Compound; Space group; Case; Theory; Remark; Result
Cd2 Hg2 S3 Te1; #156; -; MACE-MPA-0 (machine-learned potential); -; B0 41 GPa
S2 W1; -; nanosheet; HSE06@PBE; -; IP 5.9 eV
Hf1 O8 Ti3; #3; +0.75% biaxial strain in the (001) plane; GFN1-xTB (tight binding); -; average volume per atom 10 Å^3/atom
Br2 Cu1 Li1; -; nanosheet, -1% uniaxial strain in its plane, at right angles to a shortest lattice vector; LDA; doubtful: the reference from which the result counts may be unsound; electron affinity (EA) 3.2 eV